Computed values

With RPBE//rev-vdW-DF2, we obtain for breakdown of HCOOH* into HCO* and OH* on an Rh(111) surface carrying a preadsorbed Cl layer of 6.0 atoms per nm² (A = 1.01 nm²) (remark: the barrier may be too high, as the path starts above the reactants' lowest state) a reverse activation barrier from the separately adsorbed products of 0.60 eV, an energy of the transition state relative to the gas-phase reactant of 1.53 eV and an energy of the transition state less that on the clean surface, both relative to the gas of 0.82 eV.
With optB88-vdW//rev-vdW-DF2, we obtain for the dissociation of adsorbed Si2H6 into adsorbed SiH3SiH2 and H on N(CH3)2-precovered Mo(110) (4.5 N(CH3)2 per nm²) (A = 1.12 nm²) (remark: the same calculation in rev-vdW-DF2 missed its lab check on clean surfaces' barriers; the layer rearranges into a higher form than its reference, and a lower one may exist; an adsorbed state may be short-lived; the saddle is mainly another motion than the bond's breaking) a reverse activation barrier from the separately adsorbed products of 2.52 eV.